{"compound": "Ni5BaP2", "space_group": "Immm", "method": "r2SCAN meta-GGA", "E_f [eV atom⁻¹]": -0.5}
{"compound": "CuLaGe3", "space_group": "Cmmm", "method": "r2SCAN meta-GGA", "interband ε2 at 3 eV": 14, "interband ε2 at 5 eV": 8.7}
{"compound": "TiNbPd2", "space_group": "P4/mmm", "method": "r2SCAN meta-GGA", "mean net atomic charge of Ti from Bader analysis [e]": 1.27, "mean net atomic charge of Nb from Bader analysis [e]": 0.89, "mean net atomic charge of Pd from Bader analysis [e]": -1.08}
{"compound": "Zn2PdSr2", "space_group": "Amm2", "method": "r2SCAN meta-GGA", "Vzz at the Pd nucleus [×10²¹ V/m²]": 7.07, "Pd quadrupolar asymmetry parameter ηQ": 0.86, "absolute value of eQV_zz/h at the palladium nucleus [MHz]": 113, "highest nuclear quadrupole resonance frequency of palladium [MHz]": 30.5}
{"compound": "CsRbPdSe2", "space_group": "Imm2", "method": "r2SCAN+rVV10", "electron effective mass m* [m0]": 0.95}
{"compound": "Ga2Pt2MgBa", "space_group": "P-3m1", "method": "r2SCAN meta-GGA", "real part of the dielectric constant at a wavelength of 633 nm": -2.5, "imaginary part of the dielectric function at 633 nm": 11}
{"compound": "AlPtCaBa", "space_group": "R3m", "method": "r2SCAN+rVV10", "volume-specific absorption cross-section σ_abs/V of a small sphere in H₂O (400–700 nm) [μm²/μm³]": 43, "volume-specific absorption cross-section σ_abs/V of a small sphere in H₂O (700–1350 nm) [μm²/μm³]": 7.3}
{"compound": "CsTiCl5", "space_group": "Imm2", "method": "r2SCAN+rVV10 shifted to the HSE06 gap", "direct absorption edge (α = 1 μm⁻¹) [eV]": 3.94, "theoretical E_onset − Eg [eV]": 0.07, "direct absorption edge (α = 10 μm⁻¹) [eV]": 4.06, "589 nm absorption coefficient due to k-conserving transitions [per μm]": 0.00, "theoretical maximum power conversion efficiency of a 0.5 μm thick solar cell from direct absorption [%]": 0.1}
{"compound": "LaRuGa", "space_group": "P4/nmm", "method": "r2SCAN meta-GGA", "volume-specific absorption cross-section σ_abs/V of a small sphere in H₂O (400–700 nm) [μm²/μm³]": 13, "volume-specific absorption cross-section σ_abs/V of a small sphere in H₂O (700–1350 nm) [μm²/μm³]": 4.6}
{"compound": "HfBaSe2S", "space_group": "P4/mmm", "method": "r2SCAN+rVV10", "C11 [GPa]": 144, "C12 [GPa]": 31.9, "C13 [GPa]": 38.0, "C33 [GPa]": 165, "C44 [GPa]": 35.8, "C66 [GPa]": 29.1}
{"compound": "Zn6Mn", "space_group": "Fm-3m", "method": "r2SCAN meta-GGA", "B0 [GPa]": 83}
{"compound": "Er2Ni12P7", "space_group": "P-6", "method": "r2SCAN meta-GGA", "interband ε2 at 0.5 eV": 92, "interband ε2 at 0.75 eV": 47, "interband ε2 at 1 eV": 41, "interband ε2 at 1.25 eV": 29, "interband ε2 at 1.5 eV": 20, "interband ε2 at 2 eV": 14}